3R-CaSi2 in R-3m by DFT (r2SCAN) => DOS within ~0.2 eV of E_F 0.187 states/eV per atom, average band velocity magnitude at E_F 4.010 10⁵ m/s
PtIrGe2 in Pmc21, +1.6% biaxial strain in the (001) plane by DFT (PBEsol) => DOS within ~0.2 eV of E_F 0.166 states/eV per atom, E(ε) − E(0) 6.747 meV atom⁻¹, mean in-plane normal stress in the tension-positive convention 4.329 GPa
Heusler MnNi2Sb by WC => DOS within ~0.2 eV of E_F 0.545 states/eV per atom, average band velocity magnitude at E_F 4.612 10⁵ m/s, spin polarisation in the vicinity of the Fermi level -8.02 %, maximum atom-resolved spin moment 3.377 μB
S2Se2SnW, freestanding sheet by DFT (PBEsol) => DOS within ~0.2 eV of E_F 0.320 states/eV per atom
CuP2Si in #122, under biaxial strain of +2.4% in the (001) plane by DFT (PBE) => DOS within ~0.2 eV of E_F 0.583 states/eV per atom, E(ε) − E(0) 6.532 meV atom⁻¹, mean in-plane normal stress in the tension-positive convention 2.398 GPa
Cr3GaO in #221, lattice fixed to that of Cr3GaN by PW91 => DOS within ~0.2 eV of E_F 0.923 states/eV per atom, maximum atom-resolved spin moment 0.000 μB
BaO3Ta in #221, under biaxial strain of -2% in the (111) plane by rev-vdW-DF2 => DOS within ~0.2 eV of E_F 0.226 states/eV per atom, E(ε) − E(0) 11.24 meV atom⁻¹, mean in-plane normal stress in the tension-positive convention -6.667 GPa
Ti2CSi in Pmmn, on the lattice of Zr2CSi by DFT (PBE) => DOS within ~0.2 eV of E_F 0.519 states/eV per atom